DFT results

## tetragonal Sn2AuPtBa(201) surface (P4/nmm, #129)
r²SCAN results
work function: 3.5 eV

## monoclinic W7RuSi16O48 (C2, #5)
r²SCAN+U results
formation energy: -2.6 eV/atom

## monoclinic B2C18O4F12 (P21/c, #14)
r²SCAN, with faces that a learned potential relaxed and DFT didn't results
formation energy of a 5 nm particle, from slabs that a learned potential relaxed and DFT didn't: -1.076 eV per atom

## YSi2 (I4/mmm)
r²SCAN results
theoretical band gap: 0.0 eV
measured: YSi2 (phase not stated): band gap = 0 eV (metallic, no gap)

## melilite-type MgBa2Si2O7(101) surface
r²SCAN results
surface energy: 0.9 J/m2

## tetragonal In2CuAsS2 (I-4m2, #119)
r²SCAN+rVV10 results
shear modulus: 26 GPa
Young's modulus: 69 GPa

## Rb2ZnSnSe4 (I-42m)
r²SCAN results
formation energy: -1.0 eV/atom

## RbAg6Te2 (P4/mmm)
r²SCAN+rVV10 results
magnetic moment: 0.0 μB/atom

## KBaBiWO6 (F-43m)
r²SCAN results
magnetic moment: 0.0 μB/atom

## hexagonal Ni3Ti2Ge (P63/mmc, #194)
r²SCAN results
spin polarisation of the current, negative for the minority spin: -7 %
lowest plasma frequency of any direction: 2.51 eV
highest plasma frequency of any direction: 4.02 eV
resistivity times mean free path: 13.6 10⁻¹⁶ Ω m²
resistivity times mean free path, along the best axis: 8.9 10⁻¹⁶ Ω m²
resistivity times mean free path, along the worst axis: 18.4 10⁻¹⁶ Ω m²

## orthorhombic CuSr2O3 (Immm, #71)
r²SCAN+rVV10 results
elongation of the equilibrium shape: 1.05
flatness of the equilibrium shape: 1.185
share of the equilibrium shape on its main form of face: 37 %
mean surface energy of the equilibrium shape: 1.03 J/m²
formation energy of a 5 nm particle: -2.250 eV per atom
sphericity of the equilibrium shape: 0.87

## NiSn (P63/mmc), (21-30) surface, no spin
r²SCAN results
surface energy: 1.4 J/m2

## orthorhombic Ga3Ni2Pr (Cmcm, #63)
r²SCAN results
formation energy: -0.6 eV/atom

## Al8SbAs7 (F-43m)
r²SCAN results
bulk modulus: 72 GPa

## monoclinic CoHf2As (P21/m, #11)
r²SCAN results
volume: 17 Å³/atom

## Ti2TcSi6 (C222)
r²SCAN results
bulk modulus: 175 GPa